| Crystal | System | Functional | Remark | Result |
|---|---|---|---|---|
| the reaction SiHN(CH3)2* → N(CH3)2* + SiH* on Si-terminated NiSi2(111) | - | harmonic transition-state theory on optB88-vdW//rev-vdW-DF2 | the same calculation in rev-vdW-DF2 missed its lab check on barriers | decadic logarithm of the forward rate coefficient in s⁻¹ at 200 °C 9.4; decadic logarithm of the forward rate coefficient in s⁻¹ at 300 °C 10.1; decadic logarithm of the forward rate coefficient in s⁻¹ at 400 °C 10.6; log10 of the backward rate constant in site⁻¹ s⁻¹ at 300 °C and unit coverages 8.3 |
| elementary step C₂H₂_ad → 2 CH_ad on Ir(111) with a Si precoverage of 16.5 × 10¹⁴ atoms/cm² | cell cross-section 1.03 nm^2 | harmonic transition-state theory on RPBE//rev-vdW-DF2 | the surface itself rearranges; the layer has a lower arrangement that the search missed; the layer is metastable | decadic logarithm of the forward rate coefficient in s⁻¹ at 200 °C -6.3; decadic logarithm of the forward rate coefficient in s⁻¹ at 300 °C -2.8; decadic logarithm of the forward rate coefficient in s⁻¹ at 400 °C -0.3 |
| dissociation of adsorbed CH₂C(O)CHCCH to adsorbed CH₂C(O)CHCC and H on Sc/Si-terminated ScSi(010) (unit cell with c < a < b) | - | harmonic transition-state theory on RPBE//rev-vdW-DF2 | - | decadic logarithm of the forward rate coefficient in s⁻¹ at 200 °C 3.5; decadic logarithm of the forward rate coefficient in s⁻¹ at 300 °C 5.3; decadic logarithm of the forward rate coefficient in s⁻¹ at 400 °C 6.5; log10 of the backward rate constant in site⁻¹ s⁻¹ at 300 °C and unit coverages 5.5 |
| detachment of CO from surface-bound Ru(CO), with both CO and Ru staying adsorbed, on Ru(0001) | - | harmonic transition-state theory on RPBE//rev-vdW-DF2 | - | decadic logarithm of the forward rate coefficient in s⁻¹ at 200 °C 9.6; decadic logarithm of the forward rate coefficient in s⁻¹ at 300 °C 10.2; decadic logarithm of the forward rate coefficient in s⁻¹ at 400 °C 10.6; log10 of the backward rate constant in site⁻¹ s⁻¹ at 300 °C and unit coverages 8.0 |
| cleavage of CH₂C(CH₂)N* into CH₂CN* and CH₂* on δ-Ni₂Si(100) terminated by Ni (axis convention b < a < c) | - | harmonic transition-state theory on r2SCAN+rVV10//rev-vdW-DF2 | the same calculation in rev-vdW-DF2 missed its lab check on barriers | decadic logarithm of the forward rate coefficient in s⁻¹ at 200 °C -0.7; decadic logarithm of the forward rate coefficient in s⁻¹ at 300 °C 1.8; decadic logarithm of the forward rate coefficient in s⁻¹ at 400 °C 3.5; log10 of the backward rate constant in site⁻¹ s⁻¹ at 300 °C and unit coverages 3.7 |
| reaction star-C4* → CCC* + C* on Al/Sc-terminated Al3Sc(111) | star-C4: three bare carbon atoms around a fourth | harmonic transition-state theory on RPBE//rev-vdW-DF2 | - | decadic logarithm of the forward rate coefficient in s⁻¹ at 200 °C -6.9; decadic logarithm of the forward rate coefficient in s⁻¹ at 300 °C -3.3; decadic logarithm of the forward rate coefficient in s⁻¹ at 400 °C -0.8 |
| the reaction MoO2(C2H5)Br* → MoO2Br* + C2H5* on Mo(110) | - | harmonic transition-state theory on rev-vdW-DF2 | this method missed its lab check on barriers | decadic logarithm of the forward rate coefficient in s⁻¹ at 200 °C 8.0; decadic logarithm of the forward rate coefficient in s⁻¹ at 300 °C 8.9; decadic logarithm of the forward rate coefficient in s⁻¹ at 400 °C 9.5; log10 of the backward rate constant in site⁻¹ s⁻¹ at 300 °C and unit coverages 6.5 |
| H loss from adsorbed Mo(NH₂)I to give Mo(NH)I* and H* on β-Mo₂N(001) with Mo/N termination | - | harmonic transition-state theory on optB88-vdW//rev-vdW-DF2 | the same calculation in rev-vdW-DF2 missed its lab check on barriers; the program warned about an electronic state | decadic logarithm of the forward rate coefficient in s⁻¹ at 200 °C 1.4; decadic logarithm of the forward rate coefficient in s⁻¹ at 300 °C 3.5; decadic logarithm of the forward rate coefficient in s⁻¹ at 400 °C 5.0; log10 of the backward rate constant in site⁻¹ s⁻¹ at 300 °C and unit coverages 1.8 |
| the reaction MoO(OH)* + H* → MoO* + H2O* on Si-terminated tetragonal MoSi2(112) | - | harmonic transition-state theory on r2SCAN+rVV10//rev-vdW-DF2 | the same calculation in rev-vdW-DF2 missed its lab check on barriers; the saddle is only one stage's, and another may be higher; DFT didn't follow the whole path | 200 °C forward rate constant per site at unit coverages, log10(k/s⁻¹) -4.6; 300 °C forward rate constant per site at unit coverages, log10(k/s⁻¹) -1.6; 400 °C forward rate constant per site at unit coverages, log10(k/s⁻¹) 0.5; log10 of the backward rate constant in site⁻¹ s⁻¹ at 300 °C and unit coverages 9.5 |
| the reaction RhCl(PF3)2* → RhCl(PF3)* + PF3* on Rh(111) precovered with 10.2 Si per nm² | 1.57 nm² cell | harmonic transition-state theory on RPBE//rev-vdW-DF2 | an adsorbed state may be short-lived; it may split as it lands; the surface itself rearranges; only an estimate, as no saddle converged; may be too fast, as any rise to the separated fragments isn't counted | decadic logarithm of the forward rate coefficient in s⁻¹ at 200 °C 4.3; decadic logarithm of the forward rate coefficient in s⁻¹ at 300 °C 5.7; decadic logarithm of the forward rate coefficient in s⁻¹ at 400 °C 6.6 |
| elementary step AlI₃* → AlI₂* + I* over Al/Ni-terminated NiAl(110) with 12.8 Al adatoms per nm² | cell cross-section 0.94 nm^2 | harmonic transition-state theory on rev-vdW-DF2 | this method missed its lab check on clean surfaces' barriers; may be too fast, as any rise to the separated fragments isn't counted | decadic logarithm of the forward rate coefficient in s⁻¹ at 200 °C 10.0; decadic logarithm of the forward rate coefficient in s⁻¹ at 300 °C 10.5; decadic logarithm of the forward rate coefficient in s⁻¹ at 400 °C 10.8; log10 of the reaction probability per gas-surface collision at 300 °C 0.0 |
| bond scission of adsorbed SiCl₃CH₃ that gives SiCl₂CH₃* and Cl* on copper (111) | - | harmonic transition-state theory on RPBE//rev-vdW-DF2 | the reactant is unbound in this method, so this means little | decadic logarithm of the forward rate coefficient in s⁻¹ at 200 °C -1.9; decadic logarithm of the forward rate coefficient in s⁻¹ at 300 °C 0.6; decadic logarithm of the forward rate coefficient in s⁻¹ at 400 °C 2.4 |
| surface reaction Si₃H₈_ads → SiH₃SiH₂SiH₂_ads + H_ads on NiSi(010) terminated by both Ni and Si atoms (axis convention b < a < c) | - | harmonic transition-state theory on rev-vdW-DF2 | this method missed its lab check on barriers; an adsorbate has partly split; the barrier may be too low, as DFT didn't follow the whole path | decadic logarithm of the forward rate coefficient in s⁻¹ at 200 °C 11.1; decadic logarithm of the forward rate coefficient in s⁻¹ at 300 °C 11.6; decadic logarithm of the forward rate coefficient in s⁻¹ at 400 °C 11.9 |
| reaction AlCl* + H* → Al* + HCl* on Al-terminated θ-CuAl2(001) | - | harmonic transition-state theory on r2SCAN+rVV10//rev-vdW-DF2 | the same calculation in rev-vdW-DF2 missed its lab check on barriers; only an estimate, as no saddle converged | 200 °C forward rate constant per site at unit coverages, log10(k/s⁻¹) 0.5; 300 °C forward rate constant per site at unit coverages, log10(k/s⁻¹) 3.0; 400 °C forward rate constant per site at unit coverages, log10(k/s⁻¹) 4.7; log10 of the backward rate constant in site⁻¹ s⁻¹ at 300 °C and unit coverages 13.1 |
| formation of cyclo[CCH₂CH₂CHCHCHCH₂CH]* and H* from cyclo[CH₂CH₂CHCHCH₂CHCHCH]* on the IrAl(110) facet with Al/Ir termination | - | harmonic transition-state theory on r2SCAN+rVV10//rev-vdW-DF2 | the same calculation in rev-vdW-DF2 missed its lab check on barriers | decadic logarithm of the forward rate coefficient in s⁻¹ at 200 °C 10.5; decadic logarithm of the forward rate coefficient in s⁻¹ at 300 °C 10.9; decadic logarithm of the forward rate coefficient in s⁻¹ at 400 °C 11.2; log10 of the backward rate constant in site⁻¹ s⁻¹ at 300 °C and unit coverages 6.3 |
| reaction W(N(CH3)2)2* → W(CH3NCH2)(N(CH3)2)* + H* on Si-terminated tetragonal WSi2(112) | - | harmonic transition-state theory on rev-vdW-DF2 | this method missed its lab check on barriers | decadic logarithm of the forward rate coefficient in s⁻¹ at 200 °C 5.9; decadic logarithm of the forward rate coefficient in s⁻¹ at 300 °C 7.3; decadic logarithm of the forward rate coefficient in s⁻¹ at 400 °C 8.2; log10 of the backward rate constant in site⁻¹ s⁻¹ at 300 °C and unit coverages 3.3 |
| CH₂CHCHC(a) → CHCHCHC(a) + H(a) on the (110) face of CsCl-prototype RuSi terminated by both Ru and Si | - | harmonic transition-state theory on rev-vdW-DF2 | this method missed its lab check on barriers | decadic logarithm of the forward rate coefficient in s⁻¹ at 200 °C 5.6; decadic logarithm of the forward rate coefficient in s⁻¹ at 300 °C 6.9; decadic logarithm of the forward rate coefficient in s⁻¹ at 400 °C 7.9; log10 of the backward rate constant in site⁻¹ s⁻¹ at 300 °C and unit coverages 9.1 |
| *W(CH₃)Cl₅ + *H → *WCl₅ + *CH₄ on W(110) | - | harmonic transition-state theory on optB88-vdW//rev-vdW-DF2 | the same calculation in rev-vdW-DF2 missed its lab check on barriers; the path may rise further; the barrier may be far too high, as the path may not begin at the reactant's lowest pose; only an estimate, as no saddle converged | 200 °C forward rate constant per site at unit coverages, log10(k/s⁻¹) 10.1; 300 °C forward rate constant per site at unit coverages, log10(k/s⁻¹) 10.7; 400 °C forward rate constant per site at unit coverages, log10(k/s⁻¹) 11.1; log10 of the backward rate constant in site⁻¹ s⁻¹ at 300 °C and unit coverages -12.8 |
| the reaction Al(CH3CH(CH3)O)I2* → AlI2* + CH3CH(CH3)O* on Al-terminated Al3Ti(110) | - | harmonic transition-state theory on RPBE//rev-vdW-DF2 | - | decadic logarithm of the forward rate coefficient in s⁻¹ at 200 °C 4.6; decadic logarithm of the forward rate coefficient in s⁻¹ at 300 °C 6.1; decadic logarithm of the forward rate coefficient in s⁻¹ at 400 °C 7.1; log10 of the backward rate constant in site⁻¹ s⁻¹ at 300 °C and unit coverages 7.6; log10 of the reaction probability per gas-surface collision at 300 °C -0.2 |
| dissociation of adsorbed HI into adsorbed H and I on the Al-terminated γ-TiAl(110) surface | - | harmonic transition-state theory on optB88-vdW//rev-vdW-DF2 | the same calculation in rev-vdW-DF2 missed its lab check on barriers; the path may rise further; only an estimate, as no saddle converged | decadic logarithm of the forward rate coefficient in s⁻¹ at 200 °C 12.5; decadic logarithm of the forward rate coefficient in s⁻¹ at 300 °C 12.7; decadic logarithm of the forward rate coefficient in s⁻¹ at 400 °C 12.8; log10 of the backward rate constant in site⁻¹ s⁻¹ at 300 °C and unit coverages -1.6; log10 of the reaction probability per gas-surface collision at 300 °C -0.1 |
| formation of SiBrI* and an adsorbed iodine atom from SiBrI₂* on silicon-terminated C49-type TiSi₂(021) (Miller indices for a < c < b) | - | harmonic transition-state theory on RPBE//rev-vdW-DF2 | the surface itself rearranges; an adsorbate has partly split; further bonds break past the saddle | decadic logarithm of the forward rate coefficient in s⁻¹ at 200 °C 11.3; decadic logarithm of the forward rate coefficient in s⁻¹ at 300 °C 11.5; decadic logarithm of the forward rate coefficient in s⁻¹ at 400 °C 11.6 |
| reaction Al(N(CH3)2)(EtCp)* → Al(EtCp)* + N(CH3)2* on Al-terminated RuAl(100) | - | harmonic transition-state theory on r2SCAN+rVV10//rev-vdW-DF2 | the same calculation in rev-vdW-DF2 missed its lab check on barriers | decadic logarithm of the forward rate coefficient in s⁻¹ at 200 °C 1.2; decadic logarithm of the forward rate coefficient in s⁻¹ at 300 °C 3.4; decadic logarithm of the forward rate coefficient in s⁻¹ at 400 °C 5.0; log10 of the backward rate constant in site⁻¹ s⁻¹ at 300 °C and unit coverages 11.6 |